{"compound": "NdZn (100) grown on ScAlN2 (010) [wurtzite (10-10)]", "method": "r2SCAN+rVV10", "closest atomic contact across the interface [angstrom]": 1.95, "interface dipole potential [eV]": 1.94}
{"compound": "Au (111) grown on TiO2 (101) (I4_1/amd), lattice match 2", "method": "r2SCAN+rVV10", "closest atomic contact across the interface [angstrom]": 2.49, "interface dipole potential [eV]": 0.110}
{"compound": "Ir (111) grown on GeSb2Te4 (0001)", "method": "r2SCAN+rVV10", "closest atomic contact across the interface [angstrom]": 2.57, "interface dipole potential [eV]": 1.10}
{"compound": "Ga (001) grown on K2HgO2 (001)", "method": "r2SCAN+rVV10", "closest atomic contact across the interface [angstrom]": 1.94, "interface dipole potential [eV]": 3.08}
{"compound": "Fm-3m Al(110) on Pmn21 Cu3AsS4(010)", "method": "r2SCAN+rVV10", "closest atomic contact across the interface [angstrom]": 2.21, "interface dipole potential [eV]": -0.916}
{"compound": "NbB2 (10-11) grown on BaSiO3 (001)", "method": "r2SCAN+rVV10", "closest atomic contact across the interface [angstrom]": 2.26, "interface dipole potential [eV]": 2.94}
{"compound": "R-3m Sb(0001) on Fm-3m MgSe(100)", "method": "r2SCAN+rVV10", "closest atomic contact across the interface [angstrom]": 3.17, "interface dipole potential [eV]": 0.103}
{"compound": "Ag (111) grown on RbDyO2 (10-14)", "method": "r2SCAN+rVV10", "closest atomic contact across the interface [angstrom]": 2.37, "interface dipole potential [eV]": 2.18}
{"compound": "NbGe2 (0001) grown on BaAl2O4 (0001)", "method": "r2SCAN+rVV10", "closest atomic contact across the interface [angstrom]": 2.12, "interface dipole potential [eV]": 0.620}
{"compound": "HfRu (100) grown on PtS (101)", "method": "r2SCAN+rVV10", "closest atomic contact across the interface [angstrom]": 2.46, "interface dipole potential [eV]": -0.695}
{"compound": "C2/m NbTe2(20-1) on C2/c Ta2O5(100)", "method": "r2SCAN+rVV10", "closest atomic contact across the interface [angstrom]": 3.19, "interface dipole potential [eV]": -0.194}
{"compound": "NiS (10-11) grown on Ta3N5 (110)", "method": "r2SCAN+rVV10", "closest atomic contact across the interface [angstrom]": 1.70, "interface dipole potential [eV]": 0.984}
{"compound": "RbI (100) grown on Si (100)", "method": "r2SCAN+rVV10", "closest atomic contact across the interface [angstrom]": 2.81, "interface dipole potential [eV]": -1.81}
{"compound": "Pm-3m HfRu(110) on R32 Ga7Te10(01-12)", "method": "r2SCAN+rVV10", "closest atomic contact across the interface [angstrom]": 2.43, "interface dipole potential [eV]": -0.247}
{"compound": "Fm-3m TbAs(100) on I4/mmm Ba3In2O6(001)", "method": "r2SCAN+rVV10", "closest atomic contact across the interface [angstrom]": 2.25, "interface dipole potential [eV]": 1.37}
{"compound": "Ag (110) grown on NdScO3 (001)", "method": "r2SCAN+rVV10", "closest atomic contact across the interface [angstrom]": 2.20, "interface dipole potential [eV]": 0.440}